First-principles data

2D heterostructure LaOCl/SnS / r2SCAN+rVV10 / interlayer binding energy 12.8 meV Å⁻² / interface spacing 3.36 angstrom / interfacial dipole step ΔV -0.130 eV
AlAs/Ge heterojunction grown on GaAs(110) / HSE06 with spin–orbit coupling (remark: this method failed a lab check: barrier for electrons) / conduction band offset E_c(second layer) − E_c(first layer) 0.000331 eV [observed: the interface of Ge with AlAs: conduction band offset = 0.55 eV (AlAs's edge is the higher, 300 K)]
F-43m SiC(110) on Pnma LaRhO3(100) / r2SCAN+rVV10 / work of interfacial separation 4.09 J m-2 / minimum atom–atom distance between film and substrate 1.64 angstrom / interface dipole barrier 1.07 eV
Fm-3m Ni(111)/Fm-3m NiO(100) contact / r2SCAN+rVV10 with HSE06 band edges (remark: this method failed a lab check: a barrier's change between two metals on one substrate) / n-type Schottky barrier height 2.46 eV / p-type Schottky barrier height 2.16 eV